DFT results

Calculations on the etch step (*Si)2(*SiCl)SiCl + H2O(g) → (*Si)2(*SiCl)Si(OH) + HCl(g) (H2O replacing Cl) on dimerized Si(100)-(2×1) with one terminal Si-Cl bond per dimer atom (A_cell = 1.18 nm²) with rev-vdW-DF2//r²SCAN+rVV10 (remark: not checked against measurements) yield an adsorption energy ΔE_ads of the unreacted species (more negative = more strongly bound) of -0.34 eV, an energy of the separated products relative to the separated reactants of 0.18 eV, an energy change on forming the adsorbed products from the separated reactants of 0.15 eV and an E_des of the gaseous product of 0.02 eV.